We ran r2SCAN+D3(BJ) on monoclinic ordered CuBr1.5Cl0.5 in Pm (on the lattice of Ag2Br3Cl) and found that its magnetic moment is 0.3 μB/atom.